According to transition-state theory on HSE06-D3(BJ)//r²SCAN+rVV10, tris(methylcyclopentadienyl)yttrium adsorbed on a-HfO2 with an OH site density of 6.7 sites/nm² (1.19 nm² cell) (remark: not checked against measurements; crowded by its periodic images; one patch of a glass that a learned potential made) has an Arrhenius activation energy of molecular desorption at 250 °C of 1.60 eV, a log10 of the molecular desorption rate constant in s⁻¹ at 150 °C of 0.6, a log10 of the molecular desorption rate constant in s⁻¹ at 250 °C of 4.3, a log10 of the molecular desorption rate constant in s⁻¹ at 350 °C of 6.7 and a log10 of the molecular desorption rate constant in s⁻¹ at 450 °C of 8.5.

According to r²SCAN+rVV10, Si(NCO)4 adsorbed on methylated amorphous SiO2 (a model of SiOCH), with 2.8 Si-CH3 and 1.4 OH per nm² (1.45 nm² cell) (remark: one patch of a glass that a learned potential made; the slab may have a lower form) has a shortest oxygen–hydrogen distance, from the molecule to the surface of 2.24 Å and a net QTAIM (Bader) charge of the adsorbed species of -0.02 e.

According to transition-state theory on optB88-vdW//r²SCAN+rVV10, the reaction C6H9* + H2 → BuCCH + H* at a full inhibitor layer of 1-hexyne (bound by BuCCH → C6H9* + ½ H2; 6.1 per nm²) on Cu(111) (clean surface) (1.48 nm² cell, gas at 10 Pa) (remark: r2SCAN+rVV10 missed its lab check on layers' densities and losses; a higher saddle may lie on the way; a lower path may exist) has a log kb (base 10, backward reaction, s⁻¹) at 250 °C of 2.1 and a log10 of the reaction probability per surface collision at 250 °C of -15.4.

According to r²SCAN+rVV10, the reaction [C2H4S2]H* + MoO2Cl2 → [C2H4S2]MoO2Cl* + HCl at a full inhibitor layer of 1,2-ethanedithiol (bound by ethanedithiol → C2H5S2* + ½ H2; 3.4 per nm²) on clean (100)-oriented TiN surface (1.78 nm² cell) (remark: not checked against measurements; a higher saddle may lie on the way; an unconfirmed saddle; the reference layer relaxed to a lower form) has a transition-state level, with the zero of energy at the separated reactants of -1.45 eV and an activation barrier relative to the adsorbed state of 0.83 eV.

At the r²SCAN+rVV10 level, MoO2Cl2 adsorbed on a full inhibitor layer of (dimethylamino)trimethylsilane (bound by SiMe3(NMe2) → SiC5H14N* + ½ H2; 2.2 per nm²), less one molecule per cell, on Ru(10-10) (clean surface) (0.92 nm² cell) (remark: r2SCAN+rVV10's magnetism here may be an artefact) shows a shortest oxygen–ruthenium distance, from the molecule to the surface of 1.97 Å, a shortest molybdenum–ruthenium distance, from the molecule to the surface of 2.53 Å, a Δz of the precursor's Mo from the undisturbed layer's top heavy atom, positive above it of -2.9 Å and a net QTAIM (Bader) charge of the adsorbed species of -1.07 e.

At the transition-state theory on optB88-vdW//r²SCAN+rVV10 level, the reaction O-[C8H11O2Si]* + MoCl5 → O-MoCl4* + [C8H11O2Si]Cl at a full inhibitor layer of trimethoxy(phenyl)silane (bound by SiPh(OMe)3 + H* → SiC8H11O2* + CH4O; 1.8 per nm²) on a-Al2O3 with an OH site density of 7.2 sites/nm² (1.11 nm² cell, gas at 10 Pa) (remark: not checked against measurements; a product has no bond to the surface, and might desorb; an unconfirmed saddle; one patch of a glass that a learned potential made; other bonds change too; the separated products may be too high; the slab has a lower form; with estimated vibrations) shows a log10 of the net turnover frequency in s⁻¹ at 250 °C, neglecting competing reactions of -0.8, a log10 of the net turnover frequency in s⁻¹ at 400 °C, neglecting competing reactions of -0.9 and a log10 of the net turnover frequency in s⁻¹ at 550 °C, neglecting competing reactions of -0.8.

According to r²SCAN+rVV10, HfI4 adsorbed on a full inhibitor layer of butanethiol (bound by BuSH → C4H9S* + ½ H2; 6.1 per nm²), less one molecule per cell, on W(110) (clean surface) (1.48 nm² cell) (remark: the reference layer relaxed to a lower form) has a shortest I–H distance between the molecule and an inhibitor (I in the molecule, H in the inhibitor) of 3.11 Å, a Δz of the precursor's Hf from the undisturbed layer's top heavy atom, positive above it of 3.0 Å and a net QTAIM (Bader) charge of the adsorbed species of -0.13 e.

According to transition-state theory on rev-vdW-DF2//r²SCAN+rVV10, the reaction Mo(CO)2(NO)* + H2 → Mo(CO)(NO)(H2)* + CO on β-Si3N4(0001) with 6.0 OH and 6.0 NH per nm², carrying the product of O-H* + Mo(MeCp)(CO)2(NO) → O-Mo(CO)2(NO)* + MeCpH (1.50 nm² cell, gas at 10 Pa) (remark: not checked against measurements; a higher saddle may lie on the way; the precursor's own reaction is doubtful; the saddle may be that of another motion; the slab has a lower form) has an Arrhenius activation energy at 250 °C, relative to the adsorbed state of 1.32 eV, a log10 of the surface reaction rate constant relative to the adsorbed state, k in s⁻¹, T = 250 °C of 1.5, a log kb (base 10, backward reaction, s⁻¹) at 250 °C of 12.3 and a log10 of the reaction probability per surface collision at 250 °C of -13.2.